Computed values

At the PBEsol+D3 level, LiZnSO4F (C2/c) (remark: doubtful: it relaxed to a cell whose proportions differ from the given one's by over 8%) shows an enthalpy of formation of -1.9 eV atom⁻¹. According to r2SCAN+rVV10, SnBi4S7 (P-3m1) has an enthalpy of formation of -0.5 eV atom⁻¹. At the r²SCAN level, ordered Ga0.8Al0.2P0.8Sb0.2 (No. 44) shows an enthalpy of formation of -0.5 eV atom⁻¹. According to SCAN+rVV10, tellurium dioxide (No. 26) has an enthalpy of formation of -1.1 eV atom⁻¹. When TeO2 (P41212) is measured, the formation enthalpy is -322.6 kJ/mol (298 K). According to HSE06+D3(BJ), BSe (R-3m) (remark: doubtful: it includes the strain energy of another functional's geometry) has an enthalpy of formation of -0.2 eV atom⁻¹. At the HSE06 level, PtCu2Al (P4/mmm) shows an enthalpy of formation of -0.6 eV atom⁻¹. At the r²SCAN level, In2AlGaSe4 (I-42m) shows an enthalpy of formation of -0.7 eV atom⁻¹. According to TPSS, YSeF (P4/nmm) (remark: doubtful: it includes the strain energy of another functional's geometry) has an enthalpy of formation of -2.5 eV atom⁻¹. At the PET-MAD-S 1.6 (machine-learned potential) level, In3PAs2 (No. 119) shows an enthalpy of formation of -0.4 eV atom⁻¹. According to LDA, Sc2MnFeAu8 (I4/mmm) (remark: doubtful: it includes the strain energy of another functional's geometry) has an enthalpy of formation of -0.3 eV atom⁻¹. At the r²SCAN level, In2Rh3Nb (No. 123) shows an enthalpy of formation of -0.5 eV atom⁻¹. At the WC level, Al2Zn2MgLa (No. 164) shows an enthalpy of formation of -0.3 eV atom⁻¹.